Computed values

Calculations on interstitial N at the core of the pure screw threading dislocation with b = [0001] in AlN [P63mc, No. 186] (Burgers vector [0001], line along [0001], lowest core structure found, one defect per 10.0 Å of line) with r2SCAN (remark: not checked against measurements) yield a Fermi level above the bulk VBM at which the defect at the core changes between charge states +1 and -1 of 1.94 eV, a +1/0 charge-state transition energy in the bulk crystal, away from the dislocation, referenced to the bulk valence band edge of 1.67 eV, a 0/-1 charge-state transition energy in the bulk crystal, away from the dislocation, referenced to the bulk valence band edge of 2.13 eV and a -1/-3 charge-state transition energy in the bulk crystal, away from the dislocation, referenced to the bulk valence band edge of 4.38 eV.
With r2SCAN, we obtain for W_Si at a 90° Si-core Shockley partial on the (0001) basal plane of SiC [P63mc, No. 186] (4H polytype, Burgers vector 1/3⟨1-100⟩, line along ⟨11-20⟩, glide plane (0001), core structure: glide set, with the single-period reconstruction, one defect per 12.3 Å of line) (remark: not checked against measurements) a Fermi level above the bulk VBM at which the defect at the core changes between charge states +1 and 0 of 1.18 eV, a Fermi level above the bulk VBM at which the defect at the core changes between charge states 0 and -1 of 1.70 eV, a +2/+1 charge-state transition energy in the bulk crystal, away from the dislocation, referenced to the bulk valence band edge of 0.76 eV and a +1/0 charge-state transition energy in the bulk crystal, away from the dislocation, referenced to the bulk valence band edge of 1.34 eV.
With r2SCAN, we obtain for substitutional Nb on the Si site at the 90° Shockley partial dislocation in Si [Fd-3m, No. 227] (Burgers vector 1/6⟨112⟩, line along ⟨110⟩, glide plane (111), core structure: glide set, with the double-period reconstruction, one defect per 15.4 Å of line) (remark: not checked against measurements) a Fermi level above the bulk VBM at which the defect at the core changes between charge states 0 and -1 of 0.51 eV, a +1/0 charge-state transition energy in the bulk crystal, away from the dislocation, referenced to the bulk valence band edge of 0.21 eV and a 0/-1 charge-state transition energy in the bulk crystal, away from the dislocation, referenced to the bulk valence band edge of 0.39 eV.
With r2SCAN, we obtain for Sn_In substitutional defect at a 90° Shockley partial with P core in InP [F-43m, No. 216] (Burgers vector 1/6⟨112⟩, line along ⟨110⟩, glide plane (111), core structure: glide set, with the double-period reconstruction, one defect per 16.7 Å of line) (remark: not checked against measurements; includes the potential of a charged line, which depends on the cell) a Fermi level above the bulk VBM at which the defect at the core changes between charge states +1 and -1 of 0.73 eV.
With r2SCAN, we obtain for C interstitial at the 30° Shockley partial dislocation in C [Fd-3m, No. 227] (Burgers vector 1/6⟨112⟩, line along ⟨110⟩, glide plane (111), core structure: glide set, with its core atoms paired along the line, one defect per 10.1 Å of line) (remark: not checked against measurements) a Fermi level above the bulk VBM at which the defect at the core changes between charge states +1 and 0 of 0.30 eV, a Fermi level above the bulk VBM at which the defect at the core changes between charge states 0 and -1 of 3.06 eV, a Fermi level above the bulk VBM at which the defect at the core changes between charge states -1 and -2 of 3.86 eV, a +1/0 charge-state transition energy in the bulk crystal, away from the dislocation, referenced to the bulk valence band edge of 0.61 eV and a 0/-1 charge-state transition energy in the bulk crystal, away from the dislocation, referenced to the bulk valence band edge of 3.69 eV.
Calculations on C on Ga's site at the As core of the perfect 60° dislocation in GaAs [F-43m, No. 216] (Burgers vector 1/2⟨110⟩, line along ⟨110⟩, glide plane (111), core structure: glide set, with a 5/7 ring and a single period, one defect per 16.0 Å of line) with r2SCAN (remark: not checked against measurements) yield a +1/0 charge-state transition energy in the bulk crystal, away from the dislocation, referenced to the bulk valence band edge of 0.85 eV.
With r2SCAN, we obtain for Fe on Zn's site at the perfect screw dislocation in ZnSe [F-43m] (Burgers vector 1/2⟨110⟩, line along ⟨110⟩, lowest core structure found, one defect per 16.0 Å of line) (remark: not checked against measurements) a Fermi level above the bulk VBM at which the defect at the core changes between charge states +1 and 0 of 0.54 eV and a +1/0 charge-state transition energy in the bulk crystal, away from the dislocation, referenced to the bulk valence band edge of 0.43 eV.
With r2SCAN, we obtain for N on P's site at the P core of the 30° Shockley partial in BP [F-43m] (Burgers vector 1/6⟨112⟩, line along ⟨110⟩, glide plane (111), core structure: glide set, with its core atoms paired along the line, one defect per 12.8 Å of line) (remark: not checked against measurements; includes the potential of a charged line, which depends on the cell) a Fermi level above the bulk VBM at which the defect at the core changes between charge states 0 and -1 of 0.32 eV and a Fermi level above the bulk VBM at which the defect at the core changes between charge states -1 and -2 of 0.81 eV.
Calculations on Ni interstitial at a threading edge dislocation in GaN [P63mc, No. 186] (Burgers vector 1/3⟨11-20⟩, line along [0001], glide plane (1-100), core structure: 5/7 ring, one defect per 10.4 Å of line) with r2SCAN (remark: not checked against measurements; an electronic state is unsure) yield a +2/+1 charge-state transition energy in the bulk crystal, away from the dislocation, referenced to the bulk valence band edge of 0.76 eV and a +1/0 charge-state transition energy in the bulk crystal, away from the dislocation, referenced to the bulk valence band edge of 1.49 eV.
With r2SCAN, we obtain for substitutional Pt on the Ge site at the 90° Shockley partial dislocation in Ge [Fd-3m, No. 227] (Burgers vector 1/6⟨112⟩, line along ⟨110⟩, glide plane (111), core structure: glide set, with the single-period reconstruction, one defect per 16.1 Å of line) (remark: not checked against measurements) a +1/0 charge-state transition energy in the bulk crystal, away from the dislocation, referenced to the bulk valence band edge of 0.05 eV and a 0/-1 charge-state transition energy in the bulk crystal, away from the dislocation, referenced to the bulk valence band edge of 0.33 eV.